| Formula | Symmetry | System | Method | Result |
|---|---|---|---|---|
| Sn₃Pt₇ | C2/m, monoclinic | - | HSE06 | N(E) within ~0.2 eV of E_F 0.192 states/eV per atom |
| (0 1 0)-oriented AlScY₂O₆ surface | P2₁/c, monoclinic | 8.3 Å thick | WC | E_vac − E_CBM 2.30 eV |